First-principles data

Crystal  Space group  Case  Method  Remark  Result  expt.
Zn<sub>2</sub>SnS<sub>4</sub>  I-4, tetragonal  on the lattice of Zn2SnSe4  HSE06  -  wavenumber of the lowest-lying optical phonon at the Brillouin zone centre (negative if imaginary) 92.95 cm⁻¹  -
CsRb2KH4  P4/mmm  -3% biaxial strain in the (001) plane  N12  -  wavenumber of the lowest-lying optical phonon at the Brillouin zone centre (negative if imaginary) 28.20 cm⁻¹  -
LaTi3  Cmmm  -  GGA-PBEsol  -  wavenumber of the lowest-lying optical phonon at the Brillouin zone centre (negative if imaginary) 54.11 cm⁻¹  -
MgYAuGa  F-43m, cubic  -1% uniaxial strain along [110]  GGA-PBEsol  -  wavenumber of the lowest-lying optical phonon at the Brillouin zone centre (negative if imaginary) 85.53 cm⁻¹  -
Sc<sub>4</sub>In<sub>3</sub>N<sub>7</sub>  R3m, rhombohedral  -4.5% uniaxial strain along [0001], other dimensions held  r²SCAN  -  wavenumber of the lowest-lying optical phonon at the Brillouin zone centre (negative if imaginary) 77.55 cm⁻¹; one-third of the trace of the high-frequency dielectric tensor 8.409; n<sub>∞</sub> (orientational average) 2.900  -
Sb<sub>4</sub>Se<sub>3</sub>  R-3m, rhombohedral  -2% uniaxial strain along [1-100]  rev-vdW-DF2  -  wavenumber of the lowest-lying optical phonon at the Brillouin zone centre (negative if imaginary) 31.21 cm⁻¹  -
SnGe2Si3N8  R-3m  -  GGA-PBEsol  -  wavenumber of the lowest-lying optical phonon at the Brillouin zone centre (negative if imaginary) 172.2 cm⁻¹; one-third of the trace of the high-frequency dielectric tensor 6.263; mean phonon thermal conductivity κ<sub>ph</sub> at a temperature of 300 K 38.09 W/(m K); in-plane (⊥ c) lattice thermal conductivity at 300 K 36.48 W/(m K); lattice thermal conductivity κ<sub>L</sub> along c at 300 K 41.29 W/(m K); orientation-averaged phonon thermal conductivity at 300 K for isotopically pure material 40.34 W/(m K)  -
InSbS<sub>3</sub>  Cmc2<sub>1</sub>, orthorhombic  +2.4% uniaxial strain along [010], other dimensions held  HSE06+D3(BJ)  -  wavenumber of the lowest-lying optical phonon at the Brillouin zone centre (negative if imaginary) 33.63 cm⁻¹  -
SrHfO3  Cmcm  -1% biaxial strain in the (001) plane  r²SCAN  -  wavenumber of the lowest-lying optical phonon at the Brillouin zone centre (negative if imaginary) -76.55 cm⁻¹; one-third of the trace of the high-frequency dielectric tensor 4.087; n<sub>∞</sub> (orientational average) 2.022  -
Ta2Mo  Fmmm  -  PET-OMat-S (machine-learned potential)  -  wavenumber of the lowest-lying optical phonon at the Brillouin zone centre (negative if imaginary) 92.44 cm⁻¹  -
Ti3InGa2  P4/mmm  -  PET-OMAD-S (machine-learned potential)  -  wavenumber of the lowest-lying optical phonon at the Brillouin zone centre (negative if imaginary) 85.68 cm⁻¹  -
VS<sub>2</sub>  R-3m, rhombohedral  -0.8% biaxial strain in the (0001) plane  HSE06+D3(BJ)  -  wavenumber of the lowest-lying optical phonon at the Brillouin zone centre (negative if imaginary) 227.1 cm⁻¹  -
Zr<sub>2</sub>CN<sub>4</sub>  P-3m1, trigonal  -  PET-OMAD-S (machine-learned potential)  -  wavenumber of the lowest-lying optical phonon at the Brillouin zone centre (negative if imaginary) 149.4 cm⁻¹  -
NbWSiC3  P3m1  -  GGA-PBEsol  -  wavenumber of the lowest-lying optical phonon at the Brillouin zone centre (negative if imaginary) 81.58 cm⁻¹  -
Pt<sub>2</sub>Zn<sub>2</sub>Sn  P-3m1, trigonal  -  SevenNet-0 (machine-learned potential)  -  wavenumber of the lowest-lying optical phonon at the Brillouin zone centre (negative if imaginary) 66.17 cm⁻¹  -
Zr<sub>4</sub>SSe<sub>7</sub>  P3m1, trigonal  -  GFN1-xTB (tight binding)  doubtful: it relaxed to a cell whose proportions differ from the given one's by over 8%  wavenumber of the lowest-lying optical phonon at the Brillouin zone centre (negative if imaginary) 14.18 cm⁻¹  -
NbAsS  Immm, orthorhombic  -  SevenNet-0 (machine-learned potential)  -  wavenumber of the lowest-lying optical phonon at the Brillouin zone centre (negative if imaginary) 66.29 cm⁻¹  -
LaYAuPd  F-43m, cubic  -  PET-OMat-S (machine-learned potential)  -  wavenumber of the lowest-lying optical phonon at the Brillouin zone centre (negative if imaginary) 23.53 cm⁻¹  -
In<sub>2</sub>Al<sub>4</sub>P<sub>5</sub>As  P3m1, trigonal  -  SevenNet-0 (machine-learned potential)  -  wavenumber of the lowest-lying optical phonon at the Brillouin zone centre (negative if imaginary) 38.99 cm⁻¹  -
Zr2CB  Pmma  -  GGA-PBEsol  -  wavenumber of the lowest-lying optical phonon at the Brillouin zone centre (negative if imaginary) 84.93 cm⁻¹  -
SrCu2In2  I4/mmm  -  HSE06  -  wavenumber of the lowest-lying optical phonon at the Brillouin zone centre (negative if imaginary) 81.89 cm⁻¹  -
Ag<sub>2</sub>Zn<sub>3</sub>Al<sub>3</sub>  R32, rhombohedral  -  GGA-PBEsol  -  wavenumber of the lowest-lying optical phonon at the Brillouin zone centre (negative if imaginary) 63.89 cm⁻¹  -
wurtzite GaN  P63mc  -  GGA-PBEsol  -  wavenumber of the lowest-lying optical phonon at the Brillouin zone centre (negative if imaginary) 136.4 cm⁻¹; mean phonon thermal conductivity κ<sub>ph</sub> at a temperature of 300 K 222.0 W/(m K); in-plane (⊥ c) lattice thermal conductivity at 300 K 222.8 W/(m K); lattice thermal conductivity κ<sub>L</sub> along c at 300 K 220.5 W/(m K); orientation-averaged phonon thermal conductivity at 300 K for isotopically pure material 301.8 W/(m K)  thermal conductivity = 2 W/(cm K) (wurtzite), thermal conductivity = 2 W/(cm K) (single crystal, 1e+18 carriers per cm³, in the basal plane, 298 K, n-type, laser flash), thermal conductivity = 2 W/(cm K) (single crystal, 1e+18 carriers per cm³, along c, 298 K, n-type, laser flash)
Ta<sub>2</sub>Co<sub>3</sub>Cu  R-3m, rhombohedral  -  r²SCAN  doubtful: the cells may be in different spin or electronic states, so their differences needn't come from the stated change  wavenumber of the lowest-lying optical phonon at the Brillouin zone centre (negative if imaginary) -74.84 cm⁻¹  -
TaRuIrAl  Pmmm  -  GGA-PBEsol  -  wavenumber of the lowest-lying optical phonon at the Brillouin zone centre (negative if imaginary) 87.84 cm⁻¹  -
AlSb  P6<sub>3</sub>/mmc, hexagonal  -2% biaxial strain in the (0001) plane  HSEsol  -  wavenumber of the lowest-lying optical phonon at the Brillouin zone centre (negative if imaginary) 101.7 cm⁻¹  -
Zr<sub>2</sub>Fe<sub>2</sub>Al  Immm, orthorhombic  +1.5% uniaxial strain along [100]  HSE06  -  wavenumber of the lowest-lying optical phonon at the Brillouin zone centre (negative if imaginary) 144.3 cm⁻¹  -
HfSeH<sub>2</sub>  R3m, rhombohedral  -0.75% biaxial strain in the (0001) plane  rev-vdW-DF2  -  wavenumber of the lowest-lying optical phonon at the Brillouin zone centre (negative if imaginary) 161.2 cm⁻¹  -
TlIO<sub>3</sub>  R3m, rhombohedral  -  r²SCAN  -  wavenumber of the lowest-lying optical phonon at the Brillouin zone centre (negative if imaginary) 44.04 cm⁻¹  -
BaAs<sub>2</sub>  P2<sub>1</sub>/m, monoclinic  -  MACE-MPA-0 (machine-learned potential)  doubtful: it relaxed to a cell whose proportions differ from the given one's by over 8%  wavenumber of the lowest-lying optical phonon at the Brillouin zone centre (negative if imaginary) 37.80 cm⁻¹  -
Mo2Ru4AgAl  R-3m  -1.2% uniaxial strain along [0001]  PET-OMat-S (machine-learned potential)  -  wavenumber of the lowest-lying optical phonon at the Brillouin zone centre (negative if imaginary) 112.3 cm⁻¹  -
In4BiSb3  I4mm  at 1.5 GPa  MACE-MPA-0 (machine-learned potential)  -  wavenumber of the lowest-lying optical phonon at the Brillouin zone centre (negative if imaginary) 31.93 cm⁻¹  -